Simulation summary

Crystal; Space group; System; Functional; Remark; Isotropic ⁵⁷Fe hyperfine coupling a [MHz]; Axial ⁵⁷Fe hyperfine coupling b (A∥ = a + 2b) [MHz]
monoclinic HfO2; P21/c; interstitial Fe, charge -1, spin 1/2, about C1 symmetry, nucleus: Fe with 4 O at 1.95 to 2.20 Å and 5 Hf at 2.55 to 2.74 Å, part of the defect and with the most spin; HSE06; "transition-metal guests' couplings missed their lab check; the orbital term is left out, and may be large"; -34.4; -9.50
rutile TiO2; P42/mnm; Fe on Ti's site, charge -2, spin 2, about D2h symmetry, nucleus: Fe with 6 O at 2.04 to 2.10 Å, part of the defect and with the most spin; HSE06; "transition-metal guests' couplings missed their lab check; the orbital term is left out, and may be large"; -22.1; 5.25
diamond cubic Si; -; iron–gallium defect pair (Fe(i)–Ga(Si)), charge +1, spin 2, about Cs symmetry, nucleus: Fe with 1 Ga at 2.43 Å and 9 Si at 2.46 to 2.89 Å, part of the defect and with the most spin; PBEsol on HSE06 geometries; "transition-metal guests' couplings missed their lab check; the orbital term is left out, and may be large"; -8.86; -0.66
bixbyite In2O3; -; iron-for-indium substitution (Fe(In)), charge +2, spin 3/2, on the In site with 6 O at a mean 2.18 Å, about S6 symmetry, nucleus: Fe with 6 O at 1.91 Å, part of the defect and with the most spin; r²SCAN on HSE06 geometries; "transition-metal guests' couplings missed their lab check; the orbital term is left out, and may be large"; -11.9; 0.46